Computed values

free-standing (112) slab of tetragonal (P42/nmc) Hf<sub>0.5</sub>Zr<sub>0.5</sub>O<sub>2</sub> with 8 cation layers, 3.6 × 3.6 × 5.2 Å cell setting, Hf/Zr ordered in alternate layers, 1 O removed per 37 Å² of each surface and 2 F added per atom removed | r2SCAN+rVV10 (remark: not checked against measurements; it may have no barrier to the lower form; only metastable) | surface stress along the cell's 5.06 Å edge (positive if tensile) -1.80 N/m | surface stress perpendicular to the cell's 5.06 Å edge (positive if tensile) 3.28 N/m | magnitude of the shear surface stress along the cell's 5.06 Å edge 0.89 N/m